At the PBEsol level, a neutral O vacancy (site 7 of 8) in NiTeO2 in P1 (32-atom cell) shows a mean radial displacement of the defect's first coordination shell (positive outward) of -0.232 Å and a maximum host-atom displacement of 0.431 Å.
According to BLYP, a neutral Bi vacancy in Ba2CuBiO6 in I4/mmm (40-atom cell) (remark: doubtful: the moment doesn't fit the electron count, so bands are partly filled on this k-mesh) has a total spin moment per cell of 2.478 Bohr magnetons and a maximum site-projected spin moment of 0.322 Bohr magnetons.
At the r²SCAN level, the (110) surface of PtPdCu₂ in Fm-3m (film thickness 8.4 Å) shows a workfunction of 5.2 eV.
According to SevenNet-0 (machine-learned potential), the (101) surface of KTlSe2 in I4/mcm (13.2 Å film) has a surface energy per unit area of 0.2 J/m2.
According to MACE-MPA-0 (machine-learned potential), Sc₄ZrPd₅ in P4/mmm has a lowest Γ-point phonon frequency excluding acoustic modes (imaginary reported as negative) of 42.91 cm^-1.
At the LDA level, a (10-10) film of CdSe (about 11 Å thick, with S for the outermost Se) shows an electron affinity of 4.8 eV.
At the vdW-DF3-opt1 level, Ga4SiGeSe2 in I-4 shows an atomic volume of 23 A^3/atom.
According to HSE06, the (100) surface of CoI₂O₆ in P2₁ (film thickness 10.8 Å) has a total magnetic moment per atom of 0.3 Bohr magnetons per atom.
According to r²SCAN, a (0001) surface slab of MnPt₂Ni₉ (t_film ≈ 12 Å, surface ∥ parent {111}_cubic, outermost Ni → Fe) has a total magnetic moment per atom of 1.5 Bohr magnetons per atom.
According to HSE12s, the (10-10) surface of Ca2MgIn6 in P-3m1 (11.1 Å film) (remark: doubtful) has a density of states within about 0.2 eV of the Fermi energy of 0.335 states/eV per atom.
At the HISS level, the (001) surface of ScGaO₃ in C2/c (film thickness 7.9 Å) shows a calculated electronic band gap of 5.5 eV.
At the N12 level, the (001) surface of Co₂Pt in I4₁/amd (film thickness 11.0 Å) shows a density of states within about 0.2 eV of the Fermi energy of 1.389 states/eV per atom and a maximum site-projected spin moment of 1.816 Bohr magnetons.